When the reaction Zn-O + NH3 → Zn-NH2 + H-O of one molecule with one Zn-O bond in ZnSnO3 in the amorphous state (at one 1.92 Å bond picked for a low transition state, with the attacked Zn bonded to 4 O, and the leaving O to 2 Zn and 1 Sn at angles of 123° and 125° to the bond) is calculated with rev-vdW-DF2 on r2SCAN+rVV10 geometries (remark: not checked against measurements; a learned potential made the glass; other bonds change too; the search is unsure in glasses with a metal), the ΔE(free molecule + empty glass → pre-reaction complex) is 0.32 eV.
When the reaction Si-O + H2S → Si-SH + H-O of one molecule with one Si-O bond in La2Si2O7 in the amorphous state (at one 1.61 Å bond picked for a low transition state, with the attacked Si bonded to 4 O, and the leaving O to 1 Si and 2 La at angles of 99° and 109° to the bond) is calculated with r2SCAN+rVV10 (remark: not checked against measurements; a learned potential made the glass; other bonds change too; the search is unsure in glasses with a metal), the ΔE(free molecule + empty glass → pre-reaction complex) is 1.05 eV.
When the reaction Nb-O + HF → Nb-F + H-O of one molecule with one Nb-O bond in amorphous Nb2O5 (at one 1.83 Å bond picked as typical, with the attacked Nb bonded to 5 O, and the leaving O to 2 Nb at an angle of 136° to the bond) is calculated with r2SCAN+rVV10 (remark: not checked against measurements; a learned potential made the glass; the search is unsure in glasses with a metal), the ΔE(free molecule + empty glass → pre-reaction complex) is -0.60 eV.
We ran rev-vdW-DF2 on r2SCAN+rVV10 geometries on the reaction Si-OH + H2S → Si-SH + H2O of one molecule with one Si-OH bond in amorphous SiO2 with one OH group to six Si (modelled as Si36O75H6) (at one 1.62 Å bond picked for a low product, with the attacked Si bonded to 4 O, and the leaving O to 1 H and 1 Si at an angle of 118° to the bond) (remark: not checked against measurements; the glass is a bond-switching model) and found that its ΔE(free molecule + empty glass → pre-reaction complex) is -0.65 eV.